First-principles data

Q: What does r²SCAN give for U5C2OS2 (R3m) (remark: the magnetic order is undecided)?
A: The largest site-resolved magnetic moment is 2.06 μ_B, the magnetization is 0.46 T, the spin polarization ratio at the Fermi energy (absolute value) is 45 % and the lowest energy among non-FM spin configurations, referenced to FM is -10 meV per magnetic atom.

Q: What does r2SCAN+rVV10 give for Ni<sub>3</sub>O<sub>6</sub>Zn<sub>2</sub> (C2/m)?
A: The largest site-resolved magnetic moment is 1.26 μ_B, the magnetization is 0.44 T, the spin polarization ratio at the Fermi energy (absolute value) is 100 % and the lowest energy among non-FM spin configurations, referenced to FM is 11 meV per magnetic atom.

Task: estimate the r²SCAN result for FeLaN<sub>2</sub> (P3<sub>1</sub>21).
Answer: largest site-resolved magnetic moment 2.92 μ_B, magnetization 0.00 T and lowest energy among non-FM spin configurations, referenced to FM -716 meV per magnetic atom

Task: estimate the r2SCAN+U result for TiO (P-62m).
Answer: largest site-resolved magnetic moment 0.56 μ_B, magnetization 0.00 T, spin polarization ratio at the Fermi energy (absolute value) 0.0 % and lowest energy among non-FM spin configurations, referenced to FM -23 meV per magnetic atom